At the MS1 level, YSn3 (P4/mmm) shows a density of states within about 0.4 eV of the Fermi energy of 0.482 states/eV per atom.